First-principles data

Q: What does r2SCAN give for Sc3MgNbP5 (P6_3mc, #186)?
A: The bulk modulus is 102 GPa.

Task: estimate the r²SCAN+rVV10 result for SrO2 (P3_121, #152).
Answer: bulk modulus 88 GPa

Q: What does r²SCAN+U give for YbCuO2 (R-3m)?
A: The bulk modulus is 129 GPa.

Q: What does PBEsol give for Co2Be2B (P-3m1, #164)?
A: The bulk modulus is 186 GPa.

Task: estimate the r²SCAN+rVV10 result for Ag2SiTe3 (Cc).
Answer: bulk modulus 34 GPa

Task: estimate the r²SCAN+U result for BaBi2Co2O8 (R-3).
Answer: bulk modulus 51 GPa

Task: estimate the r2SCAN result for Sc7O2N5 (R-3m).
Answer: bulk modulus 202 GPa

Task: estimate the r2SCAN result for MgAl2HfN4 (Pc, #7).
Answer: bulk modulus 171 GPa

Q: What does r²SCAN+rVV10 give for Ba3Pd2Cu2 (R-3m, #166)?
A: The bulk modulus is 26 GPa.

Q: What does r2SCAN give for PdCu3Zn4 (I4/mmm, #139)?
A: The bulk modulus is 140 GPa.

Task: estimate the r²SCAN+rVV10 result for Pt2SeS (P4_2/mcm, #132).
Answer: bulk modulus 135 GPa

Q: What does r2SCAN give for BaOs2P2 (I4/mmm, #139)?
A: The bulk modulus is 105 GPa.

Q: What does r2SCAN give for MgZn2O3 (P6_3mc, #186)?
A: The bulk modulus is 141 GPa.

Task: estimate the r²SCAN+U result for Cu2ZnTi2Ta2O12 (P222, #16).
Answer: bulk modulus 225 GPa

Task: estimate the r2SCAN result for LiMgScWN4 (Pc, #7).
Answer: bulk modulus 115 GPa

Q: What does r2SCAN give for Tm5Lu3O12 (R-3)?
A: The bulk modulus is 165 GPa.